Computed values

We ran DFT (PBEsol) on VHf2S2Se4 (C2/m) (remark: doubtful: a missing or small moment may come from starting with too little spin, or none) and found that its D(E) averaged from about 0.2 eV below to about 0.2 eV above E_F is 0.582 states/eV per atom.